Computed values

Cl-doped Cu Σ5 (310)[001] symmetric tilt grain boundary (fcc), 1 solute atom per 0.81 nm²; RPBE (remark: the same calculation in r2SCAN missed its lab check); impurity segregation energy from substitutional solution in bulk copper, energetically most favourable site (negative if bound): -1.06 eV